cubic SrTiO$_3$ [Pm-3m], vanadium-on-Ti substitution, x_V = 12.5%
functional: PBE
total spin moment m$_s$ of the cell: 1 μ_B
largest on-site spin moment: 0.740 μ_B

willemite-II Si$_3$N$_4$, neutral Si vacancy (V$_\text{Si}$), 28 atoms per supercell
functional: TPSS
total spin moment m$_s$ of the cell: 4 μ_B
largest on-site spin moment: 0.468 μ_B

LiNO3 [R-3c, #167], cobalt-for-lithium substitution, 1-in-8 replacement
functional: PBEsol
total spin moment m$_s$ of the cell: 2 μ_B
largest on-site spin moment: 1.966 μ_B

ordered AlP$_{0.75}$As$_{0.25}$ [R3m], neutral native As interstitial (As$_\text{i}$), 48 atoms per supercell
functional: LDA
total spin moment m$_s$ of the cell: 1 μ_B
largest on-site spin moment: 0.515 μ_B

ordered In$_{0.4}$Ga$_{0.4}$Al$_{0.2}$P [Cm], neutral P vacancy (V$_\text{P}$) (site 4 of 5), 30 atoms per supercell
functional: LDA
remark: doubtful
total spin moment m$_s$ of the cell: 0.350 μ_B
largest on-site spin moment: 0.022 μ_B

cuprite Cu$_2$O, neutral F interstitial (F$_\text{i}$), 24 atoms per supercell
functional: LDA+U
remark: doubtful
total spin moment m$_s$ of the cell: 0.967 μ_B

TiSnS4 [P-3m1], N substituting for S (next to 3 Ti), under -0.8% of biaxial strain in the (0001) plane, 1 in 16
functional: r²SCAN
total spin moment m$_s$ of the cell: 0.999 μ_B
largest on-site spin moment: 0.293 μ_B

chalcostibite CuSbS$_2$ [Pnma], Mn-on-Cu substitution (Mn$_\text{Cu}$), 1 of 8 replaced
functional: LDA
remark: doubtful: the moment doesn't fit the electron count, so bands are partly filled on this k-mesh
total spin moment m$_s$ of the cell: 4.883 μ_B
largest on-site spin moment: 4.474 μ_B

ZrTiO4 [P21], V substituting for Ti, 1 in 4
functional: WC
total spin moment m$_s$ of the cell: 1 μ_B
largest on-site spin moment: 0.954 μ_B

KInTe2 [I4/mcm], neutral K-on-In antisite, 32-atom cell
functional: PBEsol
remark: doubtful
total spin moment m$_s$ of the cell: 0.186 μ_B
largest on-site spin moment: 0.015 μ_B

ordered ZnS$_{0.5}$Se$_{0.5}$ [R3m], neutral Zn vacancy (V$_\text{Zn}$) (next to 3 S and 1 Se), 28 atoms per supercell
functional: PBEsol
remark: doubtful
total spin moment m$_s$ of the cell: 0.197 μ_B
largest on-site spin moment: 0.027 μ_B

α-Bi2SeO5 [Aem2], Ge substituting for Bi (3-fold site), 1 in 8
functional: rev-vdW-DF2
total spin moment m$_s$ of the cell: 1.001 μ_B
largest on-site spin moment: 0.327 μ_B

ScGa3Al2N6 [Cm], neutral Ga vacancy (site 3 of 3), 36-atom cell
functional: PBE
remark: doubtful
total spin moment m$_s$ of the cell: 3 μ_B

ScCuSTe [Pmm2], Ti-on-Sc substitution (Ti$_\text{Sc}$), 1 of 8 replaced
functional: LDA
remark: doubtful: the moment doesn't fit the electron count, so bands are partly filled on this k-mesh
total spin moment m$_s$ of the cell: 0.797 μ_B
largest on-site spin moment: 0.687 μ_B

GeTe, Sb-on-Ge substitution (Sb$_\text{Ge}$) in a sheet, x_Sb = 25%
functional: LDA
remark: doubtful
total spin moment m$_s$ of the cell: 0.161 μ_B
largest on-site spin moment: 0.042 μ_B

GaAl$_5$P$_6$ [P3m1], neutral Al vacancy (V$_\text{Al}$) (site 3 of 5), 36 atoms per supercell
functional: PBE+D3
remark: doubtful
total spin moment m$_s$ of the cell: 1.022 μ_B

ordered Cd$_{0.5}$Zn$_{0.5}$Se [P-4m2], neutral Zn vacancy (V$_\text{Zn}$), (001)-oriented, in-plane biaxial strain of +3%, supercell size 32 atoms
functional: WC
remark: doubtful: the moment doesn't fit the electron count, so bands are partly filled on this k-mesh
total spin moment m$_s$ of the cell: 0.888 μ_B
largest on-site spin moment: 0.127 μ_B

ordered Sc$_{0.6}$In$_{0.4}$N [R-3m], Si-on-In substitution (Si$_\text{In}$), 1 of 6 replaced
functional: optB88-vdW
remark: doubtful
total spin moment m$_s$ of the cell: 0.363 μ_B
largest on-site spin moment: 0.048 μ_B

MnBi$_2$Te$_4$, neutral Bi-on-Te antisite (Bi$_\text{Te}$) (next to 3 Mn) in a sheet, with +0.8% equibiaxial in-plane strain applied to a 28-atom cell
functional: WC
total spin moment m$_s$ of the cell: 19 μ_B
largest on-site spin moment: 4.472 μ_B

GeSi$_2$O$_6$ [C2], Al-on-Si substitution (Al$_\text{Si}$), x_Al = 25%
functional: PBEsol
total spin moment m$_s$ of the cell: 1 μ_B
largest on-site spin moment: 0.200 μ_B

La$_5$YO$_9$ [Cm], neutral Li interstitial (Li$_\text{i}$), 30 atoms per supercell
functional: PBE
total spin moment m$_s$ of the cell: 1 μ_B
largest on-site spin moment: 0.073 μ_B

ordered Ge$_{0.5}$Si$_{2.5}$N$_4$ [Pm], O-on-N substitution (O$_\text{N}$) (site 3 of 8), 1 of 16 replaced
functional: PBE
total spin moment m$_s$ of the cell: 1 μ_B
largest on-site spin moment: 0.120 μ_B

AlS [P6$_3$mc], I-on-S substitution (I$_\text{S}$) (site 1 of 4), 1 of 24 replaced
functional: r2SCAN+D3(BJ)
remark: doubtful
total spin moment m$_s$ of the cell: 0.375 μ_B
largest on-site spin moment: 0.017 μ_B

BIBO (BiB$_3$O$_6$), neutral B vacancy (V$_\text{B}$) (4-fold site), 30 atoms per supercell
functional: mBJ
total spin moment m$_s$ of the cell: 3 μ_B
largest on-site spin moment: 0.779 μ_B

ordered Cd$_{0.5}$Zn$_{0.5}$O [P3m1], N-on-O substitution (N$_\text{O}$) (next to 1 Cd and 3 Zn), x_N = 25%
functional: RPBE
remark: doubtful: the moment doesn't fit the electron count, so bands are partly filled on this k-mesh
total spin moment m$_s$ of the cell: 0.665 μ_B
largest on-site spin moment: 0.492 μ_B

orthorhombic BaPbO$_3$, neutral Pb vacancy (V$_\text{Pb}$), 30 atoms per supercell
functional: r²SCAN
total spin moment m$_s$ of the cell: 3.999 μ_B
largest on-site spin moment: 0.590 μ_B

2H-WSSe [P6$_3$mc], neutral S-on-W antisite (S$_\text{W}$), 24 atoms per supercell
functional: PBE+D3(BJ)
remark: doubtful: the moment doesn't fit the electron count, so bands are partly filled on this k-mesh
total spin moment m$_s$ of the cell: 0.546 μ_B
largest on-site spin moment: 0.078 μ_B

Zn$_2$TiO$_4$ [P4$_3$22], neutral H interstitial (H$_\text{i}$), 28 atoms per supercell
functional: LDA
remark: doubtful
total spin moment m$_s$ of the cell: 0.000 μ_B
largest on-site spin moment: 0.000 μ_B

ordered In$_{0.25}$Ga$_{0.75}$Te$_{0.5}$S$_{0.5}$ [P3m1], neutral Ga vacancy (V$_\text{Ga}$) (site 2 of 3), 32 atoms per supercell
functional: PBE+D3(BJ)
remark: doubtful: the moment doesn't fit the electron count, so bands are partly filled on this k-mesh
total spin moment m$_s$ of the cell: 0.678 μ_B
largest on-site spin moment: 0.049 μ_B

ordered LiTa$_{0.5}$Nb$_{0.5}$O$_3$ [R3], Zr-on-Nb substitution (Zr$_\text{Nb}$), 1 of 4 replaced
functional: RPBE
total spin moment m$_s$ of the cell: 0.996 μ_B
largest on-site spin moment: 0.075 μ_B

ordered Mg$_{0.5}$Zn$_{0.5}$O [P3m1], Mn-on-Zn substitution (Mn$_\text{Zn}$) (site 3 of 3), x_Mn = 16.7%
functional: HSE06
total spin moment m$_s$ of the cell: 5 μ_B
largest on-site spin moment: 4.019 μ_B

MgZn$_5$O$_6$ [Cm], neutral Zn vacancy (V$_\text{Zn}$) (site 5 of 5), 36 atoms per supercell
functional: RPBE
total spin moment m$_s$ of the cell: 1.958 μ_B
largest on-site spin moment: 0.295 μ_B